Computed values

Within DFT (r2SCAN), the orthorhombic RuTm$_{3}$ (021) surface in Pnma is found to have a surface energy of 1.25 J/m².